Simulation summary

RPBE//rev-vdW-DF2 run on the reaction TiI4(g) + 6 SiHCl3(g) → TiSi2(s) + 4 SiCl3I(g) + 6 HCl(g) (remark: this method missed its lab check, putting depositions too far uphill) finished: reaction energy without zero-point or thermal corrections = 5.20 eV, Gibbs free energy change at 200 °C for gaseous reactants and products each at 1 bar = 3.42 eV, Gibbs free energy change at 300 °C for gaseous reactants and products each at 1 bar = 3.07 eV, Gibbs free energy change at 400 °C for gaseous reactants and products each at 1 bar = 2.72 eV
harmonic transition-state theory on optB88-vdW//rev-vdW-DF2 run on MoOI2(ads) → MoI2(ads) + O(ads) on tetragonal MoSi2(110) (Mo/Si termination) (remark: the same calculation in rev-vdW-DF2 missed its lab check on barriers) finished: base-10 logarithm of the forward reaction rate constant in s⁻¹ at 200 °C = 2.2, base-10 logarithm of the forward reaction rate constant in s⁻¹ at 300 °C = 4.2, base-10 logarithm of the forward reaction rate constant in s⁻¹ at 400 °C = 5.5, log10 of the reverse reaction rate per site in s⁻¹ at unit coverages and 300 °C = 7.7
r²SCAN ΔSCF on r²SCAN+rVV10 geometries run on clean β-Si3N4(0001) slab, surface N atom (bonded to 2 Si, and to Si of the adsorbate; 0.2 Å below the adsorbate-free surface's top heavy atom; N-Si 1.73 to 1.74 Å, N-adsorbate Si 1.76 Å) beside reacted Si2H6 (split into SiH2 (on N and Si), H (on Si) and SiH3 (on N and Si)), coverage 0.67 × 10¹⁴ cm⁻² (remark: its lab check passed, but had no case like this; the surface is metastable, as it has a lower form; other products may be lower) finished: N 1s core-level binding energy (CLBE, from the surface's pre-adsorption vacuum level, aligned to one measured peak) = 402.98 eV, ΔBE(N 1s) vs. the substrate peak = 0.35 eV, initial-state N 1s chemical shift referenced to the substrate signal = 0.28 eV, screening component of the substrate-referenced nitrogen 1s binding-energy shift = 0.07 eV
r²SCAN on HSE06 geometries run on rutile GeO2 (No. 136), substitutional Tc impurity at the Ge site (Tc_Ge), charge -1, spin 1, about D2h symmetry, nucleus: Ge with 6 O at 1.84 to 1.92 Å, 3.46 Å from the atom with the most spin, mean of 4 alike (remark: the isotropic part lacks core polarization) finished: isotropic ⁷³Ge hyperfine constant = -6.39 MHz, ⁷³Ge anisotropic hf coupling A_aniso (A∥ = A_iso + 2A_aniso) = -0.19 MHz
harmonic transition-state theory on optB88-vdW//rev-vdW-DF2 run on *Mo(CH2CHCHCH2)3 → *Mo(CH2CHCHCH2)2(CH2CHCHCH) + *H on Mo(110) predosed with oxygen to 11.4 atoms nm⁻², slab area 1.75 × 10⁻¹⁴ cm² per cell (remark: the same calculation in rev-vdW-DF2 missed its lab check on clean surfaces' barriers; the layer has a lower arrangement that the search missed; a lower path may have been missed; may be too fast, as any rise to the separated fragments isn't counted) finished: base-10 logarithm of the forward reaction rate constant in s⁻¹ at 200 °C = 6.8, base-10 logarithm of the forward reaction rate constant in s⁻¹ at 300 °C = 7.9, base-10 logarithm of the forward reaction rate constant in s⁻¹ at 400 °C = 8.7
r2SCAN meta-GGA run on amorphous In-Ga-Zn-O (In:Ga:Zn = 3:1:1), In atom (bonded to 5 O; 3.71 Å from the defect) at an O vacancy holding one H (charge +1; as H on metal; the missing O was bonded to 3 In; nearest metals In at 2.0 Å, In at 2.1 Å, In at 2.3 Å, Zn at 2.8 Å and Ga at 3.3 Å) (remark: such values missed their lab check, which had only other elements; a learned potential made the glass; includes a lasting rearrangement of the glass) finished: ¹¹⁵In quadrupolar coupling constant C_Q = 240 MHz, quadrupolar asymmetry parameter η_Q = 0.41
r2SCAN meta-GGA run on amorphous In-Ga-Zn oxide (In:Ga:Zn = 2:1:3), O atom (bonded to 3 In and 1 Zn; 2.26 Å from the defect) at an O vacancy (charge +2; the missing O was bonded to 1 In, 1 Ga and 2 Zn; nearest metals Zn at 2.2 Å, Ga at 2.3 Å, Zn at 2.4 Å, In at 2.6 Å and Zn at 3.4 Å) (remark: such values missed their lab check; a learned potential made the glass) finished: ¹⁷O NMR quadrupolar coupling parameter C_Q = 2.61 MHz, quadrupolar asymmetry parameter η_Q = 0.55
r²SCAN on r²SCAN+rVV10 geometries run on unsupported (001) nanosheet comprising 6 cationic layers of orthorhombic Pca21-ZrO2, polarization along c, 1×2 surface cell, positive and negative polar surfaces bearing 2 OH⁻ and 2 H⁺ respectively, Zn-doped (1 on Zr sites, with 1 O vacancy, per 53 Å² cell), dopants in the surface cation layer on the positive side (remark: the same calculation in r2SCAN+rVV10 missed its lab check; the doped film is only metastable; the doped film is only metastable with the dopants in the middle; includes a rearrangement of a face with the dopants in the middle) finished: segregation energy relative to the film centre, negative if favourable = -0.302 eV per Zn
PBEsol on r²SCAN geometries run on monoclinic HfO2(010) between TiN(001) electrodes with 7.5 more O per nm², Al on Ti's site (in the electrode's outer plane; nearest its centre are Al at 0.0 Å, O at 1.8 Å and N at 2.1 Å) in a stack (remark: atoms' shifts narrowly missed their lab check; one small model of the interface) finished: initial-state O 1s binding energy shift due to the defect, for a single atom 1.8 Å from the defect centre = -0.37 eV, initial-state contribution to the defect-induced N 1s binding-energy shift ΔE_B of an individual atom 2.1 Å from the defect center (algebraically 3rd highest of 3 distinct shifts at that distance) = -0.29 eV, initial-state ΔBE(N 1s) due to the defect (single atom, 2nd highest ΔBE of 3 site types 2.1 Å from defect center) = -0.22 eV, defect-induced N 1s XPS binding energy shift in the initial-state approximation for the one atom of the highest-valued of 3 types located 2.1 Å from the center of the defect = -0.15 eV, initial-state N 1s binding energy shift due to the defect, for a single atom 2.2 Å from the defect centre = -0.18 eV, initial-state N 1s binding energy shift due to the defect, for a single atom 2.4 Å from the defect centre = -0.28 eV
rev-vdW-DF2//r²SCAN+rVV10 run on solid CdF2 (Fm-3m), etch reaction CdF2(s) + HCOOH(g) → CdF(HCOO)(g) + HF(g) (remark: only r2SCAN+rVV10 has a lab check's verdict) finished: energy of the overall reaction per atom removed = 2.25 eV
ωB97M-V/SMD//B3LYP-D4 run on intermediate 1 for oxidative attack of H2O2 on the Si-Sn bond of SiF3-SnH3 (SiGeSn model cluster) in aqueous solution, 3 further explicit waters, etchant at 1 mol/L, multistep oxidation; at this point: adduct finished: Si-Sn Wiberg bond order (bond to the leaving group) = 0.83, IAO atomic charge at the Si centre = 1.62 e, IAO partial charge of the leaving tin atom = 0.39 e, Wiberg bond index (WBI) for the new Si-O bond = 0.52
r2SCAN meta-GGA run on single interstitial Ru atom in a-Zn2SiO4, net charge +2, mean of the cells (remark: not checked against measurements; a learned potential made the glass; a lower path may be missing) finished: energy barrier to migrate 10 Å from the most stable site = 2.75 eV
HSE06 hybrid DFT run on 4H-SiC (P63mc), interstitial Ir, 4H polytype, charge 0, spin 1/2, about C1 symmetry, nucleus: Si with 4 C at 1.80 to 1.89 Å, 5.38 Å from the atom with the most spin finished: net spin within the atom's Voronoi cell = 0.006 electrons, s contribution to the site's PAW-sphere spin magnetisation = 0.002 electrons, p-projected spin magnetization within the atom's PAW sphere = 0.003 electrons, d-orbital spin population in the atom's PAW sphere = 0.001 electrons
rev-vdW-DF2 run on OH-terminated α-cristobalite SiO2(101) with 4.9 single Si-OH groups per nm², band of the Si-O stretch of OH bonded to Si (one mode per cell) at the reacting site after the step O-H* + Hf(OEt)4 → O-Hf(OEt)3* + EtOH, computational cell 1.6 nm² in area (remark: not checked against measurements; the product may have lower forms) finished: I_IR per cell (E ⊥ surface) = 52 km/mol
HSE06-D3(BJ)//r²SCAN+rVV10 with a ωB97M-V cluster correction run on H/Si(100)-(2×1) with H-Si-Si-H dimers, etch step (*Si)2(*SiH)Si• + CCl4(g) → (*Si)2(*SiH)SiCl + CCl3(g) (the dangling bond taking Cl from CCl4), simulation box with 1.18 nm² in-plane area (remark: not checked against measurements) finished: ΔE_ads prior to reaction (< 0 when bound) = -0.42 eV, ΔE (separated reactants → separated products) = -1.39 eV, final-state energy relative to the separated reactants (products still adsorbed) = -1.64 eV, E_des of the gaseous product = 0.26 eV
LAK on r²SCAN geometries run on amorphous In-Ga-Zn-O (In:Ga:Zn = 2:1:1), Zn atom (bonded to 4 O; 3.37 Å from the defect) at an O vacancy with one H 2.2 Å away (charge -1; as H on metal; the missing O was bonded to 1 In and 2 Ga; the metals nearest to the vacant site are Ga at 1.0 Å, Ga at 1.8 Å, In at 2.7 Å, In at 3.0 Å and Zn at 3.4 Å) (remark: such values missed their lab check; a learned potential made the glass; metals trap two of the electrons, and in HSE06 such forms are almost never as stable as charge +1) finished: ⁶⁷Zn quadrupole coupling constant (C_Q) = -11.2 MHz
PW6B95-D3(BJ)//ωB97X-D3(BJ) run on the gas-phase protolysis Ir(CH2CHCHCH2)Cp + HI → Ir(CH2CHCHCH2)I + CpH (remark: the same calculation in ωB97M-V missed its lab check on activation energies) finished: singlet TS enthalpy relative to isolated reactants (T = 298 K) = 94.3 kJ/mol
HSE06 ΔSCF on r²SCAN+rVV10 geometries run on Ge(100)-p(2×2) (clean, buckled dimers), N atom (in NH; bonded to H, and to 2 Ge of the surface) of reacted NH (inserted into a surface Ge-Ge bond), coverage 0.78 × 10¹⁴ cm⁻² (remark: not checked against measurements; other products may be lower) finished: N 1s CLS relative to N coordinated to 3 H in an isolated NH3 molecule = -3.68 eV
ωB97M-V//ωB97X-D3(BJ) run on gas-phase dissociation SbMe2(OSiMe3) → SbMe(OSiMe3) + CH3 (remark: not checked against measurements) finished: bond dissociation energy D_0 = 2.54 eV
r²SCAN + T-matrix run on cubic BAs (No. 216), substitutional Ti impurity at the B site (Ti_B), net charge -1 e, 2 unpaired e⁻, Ti relaxed off-site as in an interstitial-vacancy complex (remark: not checked against measurements; leaves out scattering by the defect's spin or reorientation) finished: lowest resonance frequency of phonon scattering from scattering phase shifts, sharp and broad resonances alike = 3.3 THz
PBEsol on HSE06 geometries run on amorphous HfO2 on amorphous In2O3, O vacancy with added NH (charge +5; spin moment 1 μB; 1.3 Å into the amorphous In2O3 from the interface; nearest its centre are O at 0.9 Å, H at 1.4 Å and N at 1.4 Å) in a stack (remark: atoms' shifts narrowly missed their lab check; one small model of the interface; includes a wider rearrangement of the stack; atoms move off their sites; the passivant doesn't stay bonded at the defect) finished: initial-state O 1s binding energy shift due to the defect, for a single atom 3.2 Å from the defect centre = 0.93 eV, defect-induced ΔE_B(O 1s) (initial state, one atom 3.4 Å from the defect center, lower of 2 distinct values there) = 0.74 eV, defect-induced O 1s core-level binding energy shift (initial-state approximation, single atom at 3.4 Å from the defect centre, higher-valued of 2 groups there) = 1.25 eV, initial-state Hf 4f binding energy shift due to the defect, for a single atom 3.4 Å from the defect centre = 0.99 eV, defect-induced ΔE_B(In 3d) (initial state, one atom 3.5 Å from the defect center, lower of 2 distinct values there) = 0.95 eV, defect-induced In 3d core-level binding energy shift (initial-state approximation, single atom at 3.5 Å from the defect centre, higher-valued of 2 groups there) = 1.26 eV
r²SCAN-D4//ωB97X-D3(BJ) run on gas-phase dissociation ScPhCl2 → ScPhCl + Cl (remark: not checked against measurements) finished: bond dissociation energy D_0 = 5.33 eV
PBE0-D3(BJ)//ωB97X-D3(BJ) (ωB97X-V for some structures) run on protonolysis reaction MoCl5 + CH3C(O)OH → Mo(CH3C(O)O)Cl4 + HCl in the gas phase (remark: the same calculation in ωB97M-V missed its lab check on transition metals' reaction enthalpies) finished: ΔH_r(T = 298 K) = -17.8 kJ/mol
ωB97M-V//ωB97X-D3(BJ) run on pre-reaction complex for the gas-phase abstraction reaction WO2Cl2 + GeH3 → WO2Cl + GeH3Cl, spin multiplicity 2 (remark: not checked against measurements; strong spin-orbit coupling is left out) finished: relative enthalpy ΔH at 298 K (isolated reactants taken as zero) = -15.9 kJ/mol
r²SCAN+rVV10 run on rock-salt PbSe (Fm-3m), Au on Pb's site finished: minimum Au–Se interatomic distance in charge state -1 = 2.45 angstrom, displacement of Au from the lattice site in charge state -1 = 1.47 angstrom
B3LYP-D4/C-PCM run on intermediate in the aqueous cleavage of the Si-H bond of SiH2(GeH3)-H (a cluster model of SiGe) by NH2O⁻, 3 further explicit waters, etchant at 1 mol/L, associative path; at this point: adduct finished: internuclear distance of the scissile Si–H bond to the leaving group = 1.496 angstrom, interatomic distance between Si and O in the new bond = 1.856 angstrom, ∠(new bond, bond to LG) = 92 degrees
r2SCAN meta-GGA run on amorphous In-Ga-Zn-O (In:Ga:Zn = 4:1:1), In atom (bonded to 4 O; to 5 O without the defect; 2.64 Å from the defect) at an O vacancy (charge +2; the missing O was bonded to 4 In; nearest metals In at 2.2 Å, In at 2.5 Å, In at 2.5 Å, In at 2.6 Å and In at 3.1 Å) (remark: such values missed their lab check, which had only other elements; a learned potential made the glass) finished: ¹¹⁵In quadrupolar coupling constant C_Q = -278 MHz, quadrupolar asymmetry parameter η_Q = 0.56
detailed balance with unit sticking on r²SCAN+rVV10//rev-vdW-DF2 run on Ti(N(CH3)2)3Cp adsorbed on N/Ti-terminated TiN(100) (remark: the same calculation in rev-vdW-DF2 missed its lab check on binding energies) finished: log10 k_des(200 °C) in s⁻¹ = 4.1, log10 k_des(300 °C) in s⁻¹ = 7.2, log10 k_des(400 °C) in s⁻¹ = 9.4
HISS run on BN (F-43m), vacancy of N, net spin 1 μB at charge +2 and 0 μB at charge +1 (remark: such values missed their lab check) finished: E(q = +2, R_eq of q = +1) − E(q = +2, R_eq of q = +2) = 1.19 eV, Huang–Rhys factor on the q = +2 potential energy surface, starting from the q = +1 structure = 13, ħω_eff, charge state q = +2, along the +2/+1 configuration coordinate = 89 meV, E(q = +1, R_eq of q = +2) − E(q = +1, R_eq of q = +1) = 1.08 eV, Huang–Rhys factor on the q = +1 potential energy surface, starting from the q = +2 structure = 11, ħω_eff, charge state q = +1, along the +2/+1 configuration coordinate = 88 meV
HISS run on SiO2 on Si0.75Ge0.25(001) strained to the silicon lattice, Si dangling bond (backed by two Si and one Ge, a model of the Pb1 centre) with Sb in place of the Si near the interface, z = 1.0 Å into Si0.75Ge0.25, with z = 0 at interface 1 (remark: one site in one model; shallow levels aren't counted) finished: stable charge state q for E_F anywhere in the Si0.75Ge0.25 band gap = 0.00 e
r2SCAN meta-GGA run on amorphous In-Ga-O with In:Ga = 3:1, O atom (bonded to 3 In; 3.67 Å from the defect) at an O vacancy (charge +2; the missing O was bonded to 3 In and 1 Ga; nearest metals Ga at 2.0 Å, In at 2.3 Å, In at 2.7 Å, In at 2.8 Å and In at 3.1 Å) (remark: such values missed their lab check; a learned potential made the glass) finished: ¹⁷O NMR quadrupolar coupling parameter C_Q = 5.55 MHz, quadrupolar asymmetry parameter η_Q = 0.20
PBEsol on r²SCAN+rVV10 geometries run on unsupported (110) slab of rutile TiO2 (space group P42/mnm) containing 6 cation layers, unpassivated slab, 2×1 in-plane supercell, 2 Ga in place of Ti and 1 missing O per 38 Å², dopants in the second cation plane (remark: the same calculation in r2SCAN+rVV10 missed its lab check) finished: segregation energy of Ga from the film's middle, negative if favorable = 0.053 eV per Ga